formula  symmetry  case  functional  surface formation energy [J/m²]
NiAl2  I4/mmm  (102) surface, no spin  r2SCAN meta-GGA  1.78